Formula & Space group & Case & Method & Result & lab value \\
\hline
monoclinic Cu$_{2}$SiS$_{3}$ & - & - & a fit to the RPA's screening (on r2SCAN's bands) & range-separation parameter 1.31 Å⁻¹ & - \\
Ga$_{2}$Se$_{5}$ & C2/m & (001) facet & r2SCAN+rVV10 & surface energy per unit area 0.19 J m⁻² & - \\
Zr$_{6}$AlC$_{4}$ & Cmcm & - & r2SCAN, quasi-harmonic to first order & direction-averaged linear expansion coefficient α$_{L}$(300 K) computed with the r2SCAN functional 6.0 ppm/°C; mean α$_{L}$ (r²SCAN, 300–1000 K) 6.9 ppm/°C; average Grüneisen parameter at room temperature (r2SCAN) 1.36; (∂P/∂T)_V at room temperature (r2SCAN) 2.98 MPa/K & - \\
AgAlSnS$_{4}$ & I$\bar{4}$ & temperature: 300 & Boltzmann equation in the hybrid HSE06 & average lattice thermal conductivity at room temperature from the Boltzmann transport equation (HSE06) 2.47 W m-1 K-1; HSE06 Boltzmann-transport lattice thermal conductivity κ$_{l}$ along the poorest-conducting direction at room temperature 2.46 W m-1 K-1; max-to-min anisotropy ratio of the phonon thermal conductivity at room temperature from HSE06 BTE calculations 1.01; average fractional linewidth Γ/ω at room temperature from the HSE06 phonon BTE 2.59 % & - \\
Mg5CdS6 & P31m & - & r²SCAN & bulk modulus K 60 GPa & - \\
Na$_{3}$NbO$_{4}$ & Pmn2$_{1}$ & - & r2SCAN+U+rVV10 & mass density 3.05 g/cc & Na3NbO4 (cubic): density 3.83 g/cm³ \\
chalcopyrite AgGaTe$_{2}$ & - & - & TASK & calculated band-gap energy 1.21 eV & band gap 1.32 eV (chalcopyrite, 298 K, direct) \\
Mn$_{2}$FeTaO$_{6}$ & R3 & - & r2SCAN+U & mass density 6.59 g/cc; energy above the convex hull of competing phases 29 meV per atom & - \\